Within DFT-PBEsol, In3 La1 Mg3 Y2 Zn6 (C2, #5) is found to have a density of states within about 0.4 eV of the Fermi level of 0.500 states/eV per atom and an energy of mixing from MgLaZn2In and MgYZn2In in the F222 structure of 1.629 meV/atom.

Within DFT-PBEsol, niobium-site molybdenum (Mo_Nb) in Cr3 Fe1 Nb2 (R3̄m, #166) (1/8 substitution) is found to have a density of states within about 0.4 eV of the Fermi level of 1.317 states/eV per atom, a spin polarisation near the Fermi level of 3.75 %, a net spin moment of the cell of 5.393 μB and a largest spin moment on one atom of 0.892 μB.

Nickel-site platinum (Pt_Ni) (11-fold site) in Ni5 Si2 (P2/m, #10) (1/20 substitution) was studied in DFT-HSE06, where its density of states within about 0.4 eV of the Fermi level equals 0.309 states/eV per atom.

Within DFT-PBEsol, Fe1 Pt1 (Pmma, #51) is found to have a density of states within about 0.4 eV of the Fermi level of 0.833 states/eV per atom and a largest spin moment on one atom of 2.788 μB. Measurements on Fe1 Pt1 (CuAuI type, P4/mmm) find an ordered moment of 2.8 μB (for Fe, 300 K, ordered, moment parallel to c, neutron diffraction).

A neutral Ba vacancy in Ba2Mg6Ge3 (P31m) (33-atom cell) was studied in r2SCAN-L, where its density of states within about 0.4 eV of the Fermi level equals 0.372 states/eV per atom.

Iron-site manganese (Mn_Fe) in delafossite CuFeO₂ (1/7 substitution) was studied in MS0, where its density of states within about 0.4 eV of the Fermi level equals 0.283 states/eV per atom, its spin polarisation near the Fermi level equals -92.94 %, its net spin moment of the cell equals 32 μB and its largest spin moment on one atom equals 4.065 μB.

A 2D form of Al1 Ge1 Te3 was studied in DFT-HSE06, where its density of states within about 0.4 eV of the Fermi level equals 0.340 states/eV per atom.

A neutral silicon vacancy defect (v_Si) in Au1 Si1 Y1 (P6̄m2, #187) (36-atom supercell) was studied in DFT-PBEsol (remark: doubtful: it relaxed to a cell whose proportions differ from the given one's by over 8%), where its density of states within about 0.4 eV of the Fermi level equals 0.512 states/eV per atom.

Pd2 Rh1 Sn3 Y3 (P31m, #157) was studied in DFT-r2SCAN (remark: doubtful: the k-mesh, or the interpolation on it, may be too coarse), where its density of states within about 0.4 eV of the Fermi level equals 0.382 states/eV per atom.

Sc substituting for Ba in trigonal BaSi2 (P-3m1) (25% Sc) was studied in DFT-PBEsol, where its density of states within about 0.4 eV of the Fermi level equals 0.340 states/eV per atom.

Within DFT-r2SCAN, CoPdNi2Si4 (Pm) is found to have a density of states within about 0.4 eV of the Fermi level of 0.267 states/eV per atom.

A neutral lanthanum vacancy defect (v_La) in La1 Pt3 Sn1 (P4mm, #99) (30-atom supercell) was studied in r2SCAN+SOC, where its density of states within about 0.4 eV of the Fermi level equals 0.400 states/eV per atom.